Crystal & Space group & Theory & Remark & Result \\
\hline
AsF$_5$Na$_2$ & I4mm, tetragonal & DD-PBE0 & - & computed smallest direct gap 9.525 eV \\
Cs2AlCl5 & No. 107 & r²SCAN+D4 & doubtful & hole mass (harmonic mean over directions) 2.905 m_e \\